Compound	Symmetry	Functional	Unscreened plasma energy of free electrons [eV]	Least unscreened plasma energy over polarisations [eV]	Lowest plasmon [eV]	Plasmonic quality −ε1/ε2 at 633 nm	Sunlight absorbed by an opaque piece [%]	Daylight through a 10 nm film [%]
SrCu2GaAl	Imm2	DFT (r2SCAN)	5.23	4.93	12.65	0.37	35	25